Simulation summary

formula; system; theory; remark; result
V_Si near the interface of SiO₂ on the polar faces of 4H-SiC, model 4; in 4H-SiC, 1.3 Å from C-face SiO₂/4H-SiC(000-1) interface 2, site coordinated by 4 C; DFT-HSE06; "one site in one model; the defect moves or rebonds away from this site; includes a wider rearrangement of the stack; its rebonding leaves an atom further out short of a bond; this method missed its lab check"; effective correlation energy U (charge -1) 1.14 eV
V_In defect in the interface region of Al₂O₃ on In₀.₅Ga₀.₅As(110); 2.6 Å into the In₀.₅Ga₀.₅As from interface 2, lower (110) In₀.₅Ga₀.₅As surface against Al₂O₃, 4 As nearest neighbours; HISS; "one site in one model; the defect moves or rebonds away from this site; includes a wider rearrangement of the stack; the same calculation in HSE06 missed its lab check"; effective correlation energy U (charge +1) 1.40 eV
Al_In near the a-Al₂O₃/a-In₃GaZn₂O₈ interface; 0.1 Å from interface 1 in a-Al₂O₃, coordinated by 5 O; TASK; "one site in one model; involves a charge at which the stack's own anions bond to each other; the same calculation in HSE06 missed its lab check"; effective correlation energy U (charge +1) -0.06 eV
an interstitial O2 molecule in amorphous In-Zn oxide (In:Zn = 1:1); mean over sites beside voids; HSE06 (relaxed in HSE06); "a learned potential made the glass; not checked against measurements, and a related check on crystals missed"; effective correlation energy U 0.20 eV
HfO₂/GaAs(110) with As_Ga near the interface; distance into GaAs from interface 2 of 1.1 Å, interface 2 being the lower (110) face of GaAs against HfO₂, neighbours 3 As + 1 O; TASK; "one site in one model; includes a wider rearrangement of the stack; not converged with the cell's size; the same calculation in HSE06 missed its lab check"; effective correlation energy U (charge 0) 1.33 eV
N_O near the a-Al₂O₃/a-InGa₃Zn₂O₈ interface; distance to interface 1 = 2.5 Å, in a-InGa₃Zn₂O₈, nearest neighbors 2 × Ga, 2 × Zn; DFT-r2SCAN; "one site in one model; includes a wider rearrangement of the stack; the same calculation in HSE06 missed its lab check"; effective correlation energy U (charge 0) -0.10 eV
Ga vacancy near the interface of coherently strained Al₀.₅Ga₀.₅N on GaN(0001); depth 1.6 Å in GaN, interface 2 = N-polar (000-1) GaN meeting Al₀.₅Ga₀.₅N, 4 N nearest neighbours; DFT-HSE06; "one site in one model; the defect moves or rebonds away from this site; not converged with the cell's size; a broken-symmetry spin state; this method missed its lab check"; effective correlation energy U (charge +2) -0.23 eV
In_P point defect near the interface of a coherent In₀.₅Ga₀.₅As epilayer on InP(001); 8.1 Å from interface 1 on the InP side, site with 4 In neighbors; TASK; "one site in one model; the same calculation in HSE06 missed its lab check"; "effective correlation energy U (charge 0) 0.35 eV; effective correlation energy U (charge -1) 0.44 eV"
an N vacancy near the interface of Si2N2O on Si(001); 1.4 Å into the amorphous Si2N2O from interface 1, at a site bonded to 3 Si; TASK; "one site in one model; includes a wider rearrangement of the stack; the same calculation in HSE06 missed its lab check"; effective correlation energy U (charge 0) -0.84 eV
N_O near the a-Al₂O₃/a-InGaZnO₄ interface; 1.4 Å from interface 2 in a-Al₂O₃, coordinated by 3 Al; HISS; "one site in one model; not converged with the cell's size; the same calculation in HSE06 missed its lab check"; effective correlation energy U (charge +1) -0.80 eV
vacant O site near the interface of the HfO₂/SiO₂ stack on the (001) face of Si; a-HfO₂, 1.8 Å from interface 3 = 2nd SiO₂/HfO₂ interface, 3×Hf coordination; DFT-HSE06; "one site in one model; a lower structure may be missing; this method missed its lab check"; effective correlation energy U (charge +1) 0.29 eV
C interstitial close to the Si(001)/Si₄O₅N₂ interface; 0.7 Å into the Si from interface 2, bonded to 1 H + 3 Si at charge +2, bonded to 3 Si at charge -2; HISS; "one site in one model; includes a wider rearrangement of the stack; its rebonding leaves an atom further out short of a bond; the defect moves or rebonds away from this site; the same calculation in HSE06 missed its lab check"; effective correlation energy U (charge 0) 1.17 eV
an O vacancy near the interface of Hf0.5Zr0.5O2/SiO2 on Si(001); 2.7 Å into the amorphous Hf0.5Zr0.5O2 from interface 2, the first interface of SiO2 with Hf0.5Zr0.5O2, at a site bonded to 1 Hf + 2 Zr; DFT-r2SCAN; "one site in one model; includes a wider rearrangement of the stack; not converged with the cell's size; a lower structure may be missing; the same calculation in HSE06 missed its lab check"; effective correlation energy U (charge +1) -0.13 eV
O interstitial near the amorphous ZrO₂/amorphous Al₂O₃ interface; depth of 5.1 Å in amorphous Al₂O₃ from interface 2, 2 O neighbor(s) in charge state +2, 3 Al neighbor(s) in charge state -2; HISS; "one site in one model; the defect moves or rebonds away from this site; not converged with the cell's size; the same calculation in HSE06 missed its lab check"; effective correlation energy U (charge -1) -0.68 eV
V_N near the interfaces of Si₃N₄ on polar-terminated Al₀.₂₅Ga₀.₇₅N; interface 1, a-Si₃N₄ on the metal face of Al₀.₂₅Ga₀.₇₅N(0001), 5.0 Å into the Si₃N₄, site coordinated by 3 Si; DFT-r2SCAN; "one site in one model; includes a wider rearrangement of the stack; the same calculation in HSE06 missed its lab check"; effective correlation energy U (charge 0) 0.73 eV
N interstitial near the amorphous HfO₂/amorphous InGaZn₄O₇ interface; 0.6 Å into the amorphous HfO2 from interface 2, bonded to 3 O at charge +5, bonded to 1 Hf + 1 In + 1 O + 1 Zn at charge -1; DFT-r2SCAN; "one site in one model; includes a wider rearrangement of the stack; the defect moves or rebonds away from this site; not converged with the cell's size; the same calculation in HSE06 missed its lab check"; effective correlation energy U (charge 0) -0.09 eV
near-interfacial H_i defect in the a-SiO₂/single-layer MoS₂ heterostructure; 0.4 Å into monolayer MoS₂ from interface 1, bonded to 1 O in charge state +1 and to 1 S in charge state -1; HISS; "one site in one model; its depth differs with its charge; the same calculation in HSE06 missed its lab check"; effective correlation energy U (charge 0) 0.32 eV
O interstitial near the amorphous Al₂O₃/bixbyite In₂O₃(001) interface; 0.0 Å into the amorphous Al2O3 from interface 2, bonded to 2 Al + 1 O at charge +2, bonded to 4 In at charge -2; DFT-HSE06; "one site in one model; its depth differs with its charge; this method missed its lab check"; effective correlation energy U (charge 0) 2.10 eV
interstitial O near the interface of Al2SiO5 on GaN(0001); 0.4 Å into the amorphous Al2SiO5 from interface 2, the N face, (000-1), of GaN against Al2SiO5, bonded to 1 H + 1 N at charge 0, bonded to 2 Al at charge -2; DFT-r2SCAN; "one site in one model; includes a wider rearrangement of the stack; the defect moves or rebonds away from this site; the same calculation in HSE06 missed its lab check"; effective correlation energy U (charge -1) 0.03 eV
interstitial In near the interface of amorphous SiO₂ on amorphous InGaZnO₄ (model 2); amorphous SiO₂ layer, 0.6 Å away from interface 1, bonded to 6 oxygen atom(s) when the charge is +3 and 6 when it is +1; TASK; "one site in one model; includes a wider rearrangement of the stack; not converged with the cell's size; the same calculation in HSE06 missed its lab check"; effective correlation energy U (charge +2) -1.14 eV
N dangling bond (backed by two Si) near the interface of Si3N4 on GaN(1-100); depth in a-Si₃N₄ = 1.5 Å, relative to interface 1; DFT-r2SCAN; "one site in one model; the same calculation in HSE06 missed its lab check"; effective correlation energy U (charge 0) 0.99 eV
V_Ga near the HfO₂/GaN(0001) interface; interface 1: Ga-polar GaN(0001) against HfO₂, site 6.1 Å into GaN with 4 N neighbours; DFT-r2SCAN; "one site in one model; the defect moves or rebonds away from this site; a broken-symmetry spin state; the same calculation in HSE06 missed its lab check"; "effective correlation energy U (charge +2) -0.16 eV; effective correlation energy U (charge +1) -0.18 eV"
As vacancy near the interface of In₀.₅Al₀.₅As strained in-plane to the In₀.₅Ga₀.₅As(001) lattice; 8.1 Å into In₀.₅Al₀.₅As from interface 2, local environment 2 Al + 2 In; DFT-r2SCAN; "one site in one model; includes a wider rearrangement of the stack; the same calculation in HSE06 missed its lab check"; effective correlation energy U (charge -1) 0.56 eV
near-interface V_Ga for SiO₂ on polar-face GaN; interface 1: Ga-polar GaN(0001) against SiO₂, site 5.9 Å into GaN with 4 N neighbours; TASK; "one site in one model; the defect moves or rebonds away from this site; not converged with the cell's size; an unsure charge correction; a broken-symmetry spin state; the same calculation in HSE06 missed its lab check"; effective correlation energy U (charge +2) -1.01 eV
near-interfacial V_O in an amorphous ZrO₂/SiO₂ bilayer, both layers amorphous; distance to interface 2 = 1.4 Å, in a-SiO₂, nearest neighbors 2 × Si, 1 × Zr; DFT-r2SCAN; "one site in one model; the same calculation in HSE06 missed its lab check"; effective correlation energy U (charge +1) -0.95 eV
O interstitial near the amorphous HfO₂/amorphous SiO₂ interface; 5.0 Å into amorphous SiO₂ from interface 1, bonded to 1 O + 1 Si at charge 0 and to 2 Si at charge -2; HISS; "one site in one model; the same calculation in HSE06 missed its lab check"; effective correlation energy U (charge -1) 0.11 eV
an N vacancy near the interface of SiO2 on the polar faces of Al0.25Ga0.75N; 3.9 Å into the Al0.25Ga0.75N from interface 1, the metal face, (0001), of Al0.25Ga0.75N against SiO2, at a site bonded to 2 Al + 2 Ga; DFT-r2SCAN; "one site in one model; includes a wider rearrangement of the stack; not converged with the cell's size; an unsure charge correction; the same calculation in HSE06 missed its lab check"; effective correlation energy U (charge +2) -0.01 eV